crystal, symmetry, measured, theory, result
CaCeSc4Nb6O24, P-1, -, DFT (r2SCAN), density 4.96 g/cc; E_compound − E_competing phases 27 meV per atom; cohesive energy (E_coh) 6.89 eV atom⁻¹
GeSi2O6, Pbcn, -, r2SCAN+rVV10, density 5.12 g/cc; E_compound − E_competing phases 120 meV per atom; cohesive energy (E_coh) 5.94 eV atom⁻¹
Be2HfZrTe2, P21/m, -, r2SCAN+rVV10, density 7.43 g/cc; E_compound − E_competing phases 12 meV per atom; cohesive energy (E_coh) 4.95 eV atom⁻¹; density of states at the Fermi level 0.22 per eV per atom
CsW2O6, Cmmm, -, DFT (r2SCAN), density 7.23 g/cc; E_compound − E_competing phases 57 meV per atom; cohesive energy (E_coh) 6.06 eV atom⁻¹; density of states at the Fermi level 0.13 per eV per atom
CaCu2O4, P4/mnc, -, DFT (r2SCAN), density 4.38 g/cc; E_compound − E_competing phases 155 meV per atom; cohesive energy (E_coh) 4.38 eV atom⁻¹
ScTe2, P-3m1, -, vdW-DF-cx, density 5.80 g/cc; E_compound − E_competing phases 122 meV per atom; density of states at the Fermi level 0.63 per eV per atom
Ge9Sb2, Pmma, -, DFT (r2SCAN), density 5.30 g/cc; E_compound − E_competing phases 42 meV per atom; cohesive energy (E_coh) 3.60 eV atom⁻¹; density of states at the Fermi level 0.03 per eV per atom
T′-La2CuO4, I4/mmm, "La2CuO4 (Cmce): density = 7.03 g/cm³ (single crystal, annealed in N2)", r2SCAN+U+rVV10, density 6.75 g/cc; E_compound − E_competing phases -14 meV per atom